| formula | case | method | IAO partial charge of the central Zn [e] | charge of the departing O atom in the intrinsic atomic orbital basis [e] |
|---|---|---|---|---|
| transition state in the aqueous cleavage of the Zn-O bond of Zn(OH)(H2O)2-OIn(OH)2(H2O) (a cluster model of an oxide of In, Ga, Zn or Sn, such as IGZO or ITO) by acid hydrolysis with H3O⁺ | 3 further explicit waters, etchant at 1 mol/L, hydrolysis; at this point: Zn-O breaks | ωB97M-V/SMD//B3LYP-D4 | 1.57 | -0.95 |